Computed values

A neutral Mg vacancy (site 2 of 2) in MgZnO2 (space group C222) (24-atom cell) was studied in PBEsol, where its total spin magnetic moment of the cell equals 2 Bohr magnetons and its largest atomic spin magnetic moment equals 0.370 Bohr magnetons. Within MVS, a Br dopant on a Fe site (Br_Fe) (site 2 of 2) in orthorhombic iron disilicide (1 of 16 replaced) is found to have a total spin magnetic moment of the cell of 1.01 Bohr magnetons and a largest atomic spin magnetic moment of 0.538 Bohr magnetons. A neutral Li vacancy defect (v_Li) (12-fold site) in Li10N3Br (space group P-6m2) (28-atom simulation cell) was studied in BLYP, where its total spin magnetic moment of the cell equals 1.001 Bohr magnetons and its largest atomic spin magnetic moment equals 0.301 Bohr magnetons. Er substituting for Sc in wolframite-type ScNbO4 (space group P2/c) (1 in 4) was studied in PBEsol, where its total spin magnetic moment of the cell equals 3 Bohr magnetons and its largest atomic spin magnetic moment equals 2.869 Bohr magnetons. A neutral In vacancy defect (v_In) (site 3 of 3) in In5KS8 (space group C2/m) (28-atom simulation cell) was studied in HSE06, where its total spin magnetic moment of the cell equals 1 Bohr magnetons. Within OFR2, a Mo dopant on a Cu site (Mo_Cu) in 3R-copper gallium oxide (Mo doping level: 14.3%) is found to have a total spin magnetic moment of the cell of 4.969 Bohr magnetons and a largest atomic spin magnetic moment of 3.245 Bohr magnetons. A Cd dopant on a Ga site (Cd_Ga) in GaAgP2Se6 (space group P-31c) (1 of 4 replaced) was studied in CAM-B3LYP, where its total spin magnetic moment of the cell equals 1 Bohr magnetons and its largest atomic spin magnetic moment equals 0.124 Bohr magnetons. Within r2SCAN, a neutral Co antisite on the Sb site (Co_Sb) (9-fold site) in Co5Nb4Sb5 (space group I-4) (28-atom simulation cell) is found to have a total spin magnetic moment of the cell of 4 Bohr magnetons and a largest atomic spin magnetic moment of 2.238 Bohr magnetons.